With RPBE//rev-vdW-DF2, we obtain for the reaction Ti(NH3)F2* → Ti(NH2)(HF)F* on N/Ti-terminated TiN(100) (remark: this method puts whole depositions too far uphill) a ΔE$_{rxn}$ (species adsorbed separately) of 1.45 eV. Calculations on the planar fault in RuAl (CsCl prototype, starting configuration 1/2[1 $\bar{1}$ 1](1 2 1) APB, resulting shift ≈ [0.59 -0.59 0.59]) with PBEsol + Landauer transport (remark: the same calculation in r2SCAN missed its lab check on pure metals' clean boundaries; it slid to another displacement vector as it relaxed) yield a resistance-area product of 1.11 fΩ m², an average reflection probability R of 60.2 % and an area-normalized Landauer conductance of 0.5432 ×10¹⁵ S/m². Calculations on the gas-phase reaction Al(CH3O)(CH3)2 → Al(CH3)2 + CH3O with r2SCAN+rVV10//PBE0-D3(BJ) (remark: not checked against measurements) yield a heat of reaction, ΔH, at 298 K of 460.2 kJ/mol. Calculations on Mg$_2$Ir$_5$GaB$_2$ (#127) (r2SCAN-relaxed structure) with HSE06 yield a ballistic-limit conductance per cross-sectional area, current crossing the (001) plane of 0.503 ×10¹⁵ S/m², a ballistic-limit conductance per cross-sectional area, current crossing the (100) plane of 0.346 ×10¹⁵ S/m², a ballistic-limit conductance per cross-sectional area, current crossing the (110) plane of 0.324 ×10¹⁵ S/m², a ballistic-limit conductance per cross-sectional area, current crossing the (101) plane of 0.494 ×10¹⁵ S/m² and a ballistic-limit conductance per cross-sectional area, current crossing the (111) plane of 0.487 ×10¹⁵ S/m². Calculations on atomic F adsorbed on fluorinated monoclinic ZrO2(001), with 7.5 bridging F per nm² (surface concentration 0.93E14 cm-2) with HSE06-D3//r2SCAN+rVV10 (remark: not checked against measurements) yield a ΔE$_{ads}$ (negative means binding) of -1.89 eV and an E$_{ads}$ (vs. ½ F$_2$) of -1.11 eV. With r2SCAN, we obtain for substitutional silicon on the hafnium site neighboring interstitial oxygen in monoclinic HfO$_2$ (ground-state configuration in each charge state) (remark: not checked against measurements) a (0/2-) defect level above the top of the valence band of 1.60 eV, a pressure coefficient of the (0/-2) transition level relative to the valence band maximum of -24 meV/GPa and a ∂(E$_{CBM}$ − ε(0/-2))/∂P of 29 meV/GPa. Calculations on the reaction [Al(N(CH3)2)3]2(g) + Ti(N(CH3)2)2Cl2(g) → TiAl(s) + Al(N(CH3)2)Cl2(g) + 1/2 HN(CH3)2(g) + 13/2 CH3NCH2(g) + 3 H2(g) with r2SCAN+rVV10//rev-vdW-DF2 (remark: this method missed its lab check, putting depositions too far uphill) yield a ΔE$_{elec}$ of reaction of 12.81 eV, a free energy of reaction, ΔG$_r$, at 200 °C and a partial pressure of 1 bar for each gas of 5.00 eV, a free energy of reaction, ΔG$_r$, at 300 °C and a partial pressure of 1 bar for each gas of 3.62 eV and a free energy of reaction, ΔG$_r$, at 400 °C and a partial pressure of 1 bar for each gas of 2.24 eV. With LDA, we obtain for La-doped wurtzite Al$_{0.75}$Sc$_{0.25}$N with La on 8.33% of cation sites ((0001) film, +2% biaxial strain, one Al$_{32}$Sc$_{12}$La$_4$N$_{48}$ SQS) (remark: not checked against measurements) a static dielectric constant perpendicular to c at fixed strain of 11.53 and a κ$_{33}$ (static, fixed strain) of 17.18. With ωB97X-D3(BJ), we obtain for the reactant complex of the gas-phase reaction HfCp2Cl2 + Si(NH2)3 → HfCp2Cl + SiCl(NH2)3 (doublet; second reactant: a molecular model of a K centre, which is a threefold Si with an unpaired electron; surface modeled: silicon nitride) a Hf–Cl distance (bond broken in the reaction) of 2.52 Å, a hafnium-chlorine bond order from Mayer analysis for the bond that the reaction breaks of 0.81, a d(Si–Cl) for the bond formed by the reaction of 3.01 Å and a Mayer bond order for the silicon–chlorine bond established in the course of the reaction of 0.09. Calculations on the step along [1-10] on the (110) surface of NiAl (Pm-3m) (unreconstructed, one layer high, from the vicinal (2 2 -1) surface with terraces 5.7 Å wide, second lowest-energy edge termination in PBEsol at midway chemical potentials, whose least coordinated atom is Ni with 7 neighbours, with 0.5 fewer Al atoms per period than the crystal and its terraces would have, for the Ni atom with 13 neighbours within 2.98 Å) with PBEsol yield an atomic shift from the bulk-truncated position perpendicular to the vicinal plane (positive toward the vacuum) of 0.06 Å, an average change from bulk in the lengths of bonds to neighboring atoms of -0.1 % and an occupied d-band center relative to the Fermi level of -2.09 eV. Calculations on one Mo atom on defect-free freestanding single-layer 1T-HfS$_2$ with HSE06+rVV10 on r2SCAN+rVV10 geometries (remark: not checked against measurements) yield an energy barrier for passing through the monolayer from the landing site of 2.91 eV. With HSE06, we obtain for a substitutional arsenic dopant neighboring interstitial carbon in diamond cubic Si (#227) (ground-state configuration in each charge state) a change in defect formation energy at -1.5% volumetric strain under hydrostatic deformation, charge state +1, Fermi level at the VBM of 92 meV, a change in defect formation energy at +1.5% volumetric strain under hydrostatic deformation, charge state +1, Fermi level at the VBM of -90 meV, a ΔE$_f$ at -2% biaxial strain in the (001) plane, lowest-energy defect orientation, q = +1, E$_F$ = E$_{VBM}$ of -128 meV, a ΔE$_f$ at +2% biaxial strain in the (001) plane, lowest-energy defect orientation, q = +1, E$_F$ = E$_{VBM}$ of -242 meV, a strain-induced shift in formation energy for the lowest-energy defect orientation, uniaxial stress along [110], -1% strain, q = +1, E$_F$ = E$_{VBM}$ of -28 meV and a strain-induced shift in formation energy for the lowest-energy defect orientation, uniaxial stress along [110], +1% strain, q = +1, E$_F$ = E$_{VBM}$ of -60 meV. Calculations on an In atom (bonded to 5 O and 1 H; to 6 O without the defect; 2.12 Å from the defect) at an O vacancy holding one H (charge -1; as H on metal; the missing O was bonded to 4 In; nearest metals In at 1.7 Å, In at 1.9 Å, In at 2.2 Å, In at 3.1 Å and In at 3.7 Å) in amorphous In-Ga-Zn oxide (In:Ga:Zn = 10:1:1) with LAK on r2SCAN geometries (remark: such values missed their lab check, which had only other elements; a learned potential made the glass; it may ionize in a larger cell; metals trap two of the electrons, and in HSE06 such forms are almost never as stable as charge +1) yield a ¹¹⁵In nuclear quadrupole coupling constant (C_Q) of -155 MHz. With LDA, we obtain for polar orthorhombic (Pca21) Hf0.5Zr0.5O2 with Ca on 3.12% of the cation sites and compensating vacancies on 1.56% of the O sites ((001) film at +1% biaxial strain, one quasi-random Zr16Hf15CaO63 cell, lowest unconstrained path found for polarization reversal in 32 formula units) (remark: not checked against measurements; the path passes a structure below both polar states) an energy barrier for polarization reversal of 33.4 meV per formula unit. With PBE0-D3(BJ)//ωB97X-D3(BJ), we obtain for the gas-phase dissociative ionization e⁻ + Ru(Me-amd)2(CO) → Ru(Me-amd)(CO) + Me-amd⁺ (rearranged) + 2 e⁻ (Me-amd: N,N'-dimethylacetamidinato) (remark: not checked against measurements) a thermodynamic threshold (T = 0 K) of 11.72 eV. With r2SCAN+rVV10//rev-vdW-DF2, we obtain for CH3C(CH)CC(CH)CH3 adsorbed on Ru(10-11) (remark: the same calculation in rev-vdW-DF2 missed its lab check) a formation energy with CH$_4$(g) and H$_2$(g) as reference states of 4.89 eV. With ωB97M-V//ωB97X-D3(BJ), we obtain for gaseous In(NEtMe)2 (name: bis(ethylmethylamido)indium) (remark: not checked against measurements; spin-contaminated) a first vertical ionization energy of 6.91 eV. Calculations on substitutional phosphorus on the nitrogen site in alpha-GaN (charge state 0, defect concentration 1×10²⁰ cm⁻³, T = 300 K, within the RTA) with HSE06 (partly with r2SCAN force constants) + T-matrix and Boltzmann transport (remark: the same calculation in r2SCAN missed its lab check) yield a cut-off frequency below which phonon modes account for 50% of the lattice heat conduction of 2.4 THz and a Λ$_{ph}$ at 50% cumulative κ$_{ph}$ of 750 nm. With r2SCAN, we obtain for Sc-doped wurtzite AlN with Sc on 50% of cation sites ((0001) growth plane, +2% biaxial strain, one quasi-random Al$_{24}$Sc$_{24}$N$_{48}$ simulation cell, free of domain walls) (remark: not checked against measurements) a piezoelectric stress constant e33 of 4.61 C/m², a piezoelectric stress constant e31 of -0.90 C/m², a piezoelectric stress constant e15 of -0.03 C/m² and an e31,f piezoelectric coefficient of a substrate-clamped film of -6.46 C/m². With detailed balance with unit sticking on optB88-vdW//rev-vdW-DF2, we obtain for CH$_3$C(CH$_3$)O_ads on molybdenum (110) (remark: the same calculation in rev-vdW-DF2 missed its lab check on binding energies) a log10 of the desorption rate constant in s⁻¹ at 200 °C of -2.1, a log10 of the desorption rate constant in s⁻¹ at 300 °C of 1.4 and a log10 of the desorption rate constant in s⁻¹ at 400 °C of 3.9. With r2SCAN+rVV10, we obtain for Pt adatom on free-standing DV-graphene with 4 rim C atoms exchanged for O (as adsorbed, periodic sheet model with 70 atoms) a φ on the metal-atom side of 4.10 eV. With RPBE + Boltzmann transport with electron-phonon scattering, we obtain for hcp Ca (remark: the same calculation in r2SCAN missed its lab check on Hall coefficients for a constant mean free path; may not be converged; the functionals disagree on the Hall coefficient's sign) an ordinary low-field Hall coefficient R$_H$ for B ∥ a at 295 K (negative for electrons) of -0.389 ×10⁻¹⁰ m³/C, a weak-field ordinary Hall constant at 295 K for a c-axis field (positive if hole-like) of 1.06 ×10⁻¹⁰ m³/C and an orientation-averaged normal Hall coefficient at 295 K (low field, negative for n-type conduction) of 0.095 ×10⁻¹⁰ m³/C. With a collision-limit estimate on ωB97M(2)//PBE0-D3(BJ), we obtain for the gas-phase reaction Ni(CO)3(py) → Ni(CO)2(py) + CO (py: pyridine) (remark: not checked against measurements) a log10 of an upper bound on the high-pressure rate constant in s⁻¹ at 200 °C of 2.1, a log10 of an upper bound on the high-pressure rate constant in s⁻¹ at 300 °C of 4.7 and a log10 of an upper bound on the high-pressure rate constant in s⁻¹ at 400 °C of 6.6. With r2SCAN+rVV10//rev-vdW-DF2, we obtain for atomic Cl adsorbed on Si-terminated tetragonal MoSi2(112) precovered with 3.2 Cl per nm² (lateral cell area: 1.24 nm²) (remark: the same calculation in rev-vdW-DF2 missed its lab check on clean surfaces) a binding energy to the surface (negative if bound) of -3.53 eV and a ΔΔE_ads vs. clean surface (positive = weaker binding) of 0.35 eV. With r2SCAN+rVV10//rev-vdW-DF2, we obtain for SiN on Ni-terminated δ-Ni$_2$Si(100), indexed with b < a < c (remark: the same calculation in rev-vdW-DF2 missed its lab check) an energy of formation from NH$_3$(g), SiH$_4$(g) and H$_2$(g) of -0.10 eV. Calculations on gaseous In(SiMe3)Cl2⁻ (doublet, anion of: dichloro(trimethylsilyl)indium) with ωB97X-D3(BJ) yield a net Hirshfeld charge on the In atom of 0.10 e, a Hirshfeld charge on the trimethylsilyl ligand of -0.21 e, a Hirshfeld charge on each Cl atom of -0.45 e, a Hirshfeld N$_α$ − N$_β$ for the In atom of 0.67, a Hirshfeld spin population on the trimethylsilyl ligand of 0.22 and a Hirshfeld spin population on each Cl atom of 0.06. With LAK on r2SCAN geometries, we obtain for an O vacancy holding two H (charge +1; as H2; the missing O was bonded to 4 Ga; nearest metals Ga at 1.9 Å, Ga at 2.2 Å, Ga at 2.3 Å, Ga at 2.3 Å and Ga at 3.3 Å) in amorphous oxide of In and Ga in the atomic ratio 1:2 (remark: not checked against measurements; a learned potential made the glass; this form is never the stable one in HSE06) a standard deviation σ of the entire In, Ga and H hyperfine pattern in ESR of 74.2 mT, an overall ESR hyperfine broadening from In, Ga and H nuclei (standard deviation σ, single dominant nucleus excluded) of 13.4 mT and a spin participation number divided by the number of atoms in the cell (N ≈ 180) of 0.041. Calculations on an O atom (bonded to 2 In and 2 Ga; 2.98 Å from the defect) at an O vacancy holding one H (charge +1; as H on metal; the missing O was bonded to 3 In and 1 Zn; nearest metals In at 2.1 Å, In at 2.3 Å, Zn at 2.3 Å, In at 2.4 Å and Zn at 3.2 Å) in amorphous In-Ga-Zn oxide (In:Ga:Zn = 4:2:3) with r2SCAN (remark: such values missed their lab check; a learned potential made the glass) yield a ¹⁷O quadrupolar coupling constant C_Q of 3.04 MHz and an EFG asymmetry parameter η of 0.58. Calculations on an O atom (neighbours Ga at 1.90 Å (which has 4 O), Zn at 1.95 Å (5 O), In at 2.07 Å (4 O); 2.65 Å from the defect) at an O vacancy holding one H (charge +1; as H on metal; the missing O was bonded to 4 In; nearest metals In at 2.2 Å, In at 2.3 Å, In at 2.5 Å, In at 2.5 Å and Ga at 3.5 Å) in amorphous InGaZnO$_4$ with a low mass density of 5.53 g cm⁻³ with LAK ΔSCF on r2SCAN geometries (remark: not checked against measurements; a learned potential made the glass; without the cell's charged background, about 0.2 eV higher per unit of positive charge) yield an O 1s XPS binding energy shift vs. the mean over O atoms in the defect-free film of 0.44 eV. Calculations on the intermediate in the aqueous cleavage of the Si-O bond of Si(OCH3)2(CH2OC(O)(C(CH3)(=CH2)))-OCH3 by OH⁻ (3 further explicit waters, etchant at 1 mol/L, associative path; at this point: adduct) with ωB97M-V/SMD//B3LYP-D4 yield a Wiberg index of the scissile Si–O bond to the leaving group of 0.52, an intrinsic atomic orbital partial charge on the central silicon atom of 1.72 e and a leaving O atom charge (IAO) of -0.74 e. With r2SCAN, we obtain for slip by 1/3[11-20] on (0001) in VSi2 (P6222) (between atomic planes 2.11 Å apart) (remark: not checked against measurements; a lower, probably false magnetic state was set aside; this method probably overstates the magnetism) a γ$_{us}$ (normal relaxation only) of 2271 mJ/m² and a normalised shear displacement at the peak of the γ-line, out-of-plane relaxation only of 0.25. With ωB97M-V/SMD//B3LYP-D4 with 12 explicit outer waters, we obtain for aqueous [MoO3F(OH)(H2O)]²⁻ (octahedral, singlet) a total outer-water charge (IAO) of -0.59 e.